Calculated properties

| Crystal | Case | Theory | Result |
|---|---|---|---|
| GaN | pair made of boron at the gallium position and calcium at the gallium position, charge 0, spin 1/2, about Cs symmetry, nucleus: Ga with 4 N at 1.92 to 2.02 Å, 5.25 Å from the atom with the most spin, mean of 2 alike | r²SCAN on HSE06 geometries | CQ(⁶⁹Ga) 17.6 MHz; Voronoi spin population of the atom 0.000 electrons |
| beta-Ga2O3 | pair made of calcium at the gallium position and interstitial hydrogen, charge +1, spin 1/2, on the Ga site with 6 O at a mean 2.00 Å, about C1 symmetry, nucleus: Ga with 6 O at 1.94 to 2.07 Å, 4.39 Å from the atom with the most spin | HSE06 | CQ(⁶⁹Ga) 12.8 MHz; EFG asymmetry parameter η 0.38; Voronoi spin population of the atom 0.000 electrons; atomic d spin population ρd (PAW sphere) 0.001 electrons |